Simulation summary

Task: estimate the r2SCAN meta-GGA result for a neutral Sc vacancy (site 2 of 2) in Sc3GaAl2N6 (P-3m1) (48-atom cell).
Answer: average displacement of first-nearest-neighbor atoms away from the defect site 0.077 Å and maximum host-atom displacement 0.096 Å

Q: What does HSE06 hybrid DFT give for TiFe2Al5 (100) (I4/mmm, no. 139) (slab thickness = 9.8 Å)?
A: The calculated band-gap energy is 0.00 eV.

Q: What does vdW-DF-cx give for a neutral Au vacancy in Pd5AuAs (P4/mmm) (28-atom cell)?
A: The DOS within ~0.4 eV of E_F is 0.635 states/eV per atom.

Task: estimate the r2SCAN+D3(BJ) result for I on the S site (IS) (site 3 of 3) in Hf2PtS6 (P-3m1, no. 164) (on 1 of 24 sublattice sites).
Answer: energy of substitution 1.18 eV

Q: What does HSEsol+SOC give for the (110) surface of Ta5Ru (P4/mmm) (9.1 Å film)?
A: The calculated band-gap energy is 0.00 eV.

Q: What does DFT-LDA give for MgIn6Sn2 (10-10) (P-3m1, no. 164) (slab thickness = 9.0 Å) (remark: doubtful)?
A: The DOS within ~0.2 eV of E_F is 0.309 states/eV per atom.

Q: What does DFT (PBEsol) give for CoNiCu4 (Cm)?
A: The bulk modulus K is 186 GPa.

Q: What does r2SCAN meta-GGA give for VCr (Imma, no. 74)?
A: The DOS within ~0.2 eV of E_F is 0.761 states/eV per atom and the ⟨v_F⟩ is 4.171 10⁵ m/s.

Task: estimate the r2SCAN+rVV10 result for a neutral Ni monovacancy (VNi) in NiIn5 (I4/mcm, no. 140) (simulation box of 24 atoms).
Answer: DOS within ~0.4 eV of E_F 0.354 states/eV per atom

Q: What does MVS give for VFePt2 (Pmmn) (remark: doubtful)?
A: The DOS within ~0.2 eV of E_F is 0.514 states/eV per atom, the spin polarization ratio near the Fermi energy is -15.89 % and the largest local magnetic moment (spin contribution) is 3.030 μB.

Q: What does DFT-LDA give for At2Br (C2, no. 5)?
A: The electron band mass is 0.51 m_0.

Q: What does vdW-DF-C09 give for ordered Ag2CuAl3.5In0.5 (Pm, no. 6) (closely spaced impurity pair) (remark: doubtful: it includes the strain energy of another functional's geometry)?
A: The pair binding energy (negative = bound) is -0.065 eV.